hexagonal VZnGa (space group P6_3/mmc) by LDA (remark: doubtful: it includes the strain energy of another functional's geometry) => formation energy per atom -0.03 eV atom⁻¹
trigonal Y2S2Te (space group P-3m1) by PBEsol => formation energy per atom -1.90 eV atom⁻¹